First-principles data

Ge₄InPt₃Sr₂ (#115), neutral platinum-on-germanium antisite defect (site 2 of 3), vs. pure elements, 30 atoms/cell by PET-OMAD-S (machine-learned potential) → ΔEf 0.89 eV